DFT results

compound & symmetry & method & net magnetic moment μ [μ_B/atom] \\
\hline
ZnBa$_{2}$TeO$_{6}$ & Fm-3m, No. 225 & r2SCAN+rVV10 & 0.0 \\
SnMgNa$_{2}$Se$_{4}$ & I-42m, No. 121 & PBEsol & 0.0 \\
Al$_{2}$Be$_{2}$MgN$_{4}$ & P-3m1, No. 164 & r2SCAN & 0.0 \\
Pt$_{17}$PdS$_{36}$ & P2/m, No. 10 & r2SCAN+rVV10 & 0.0 \\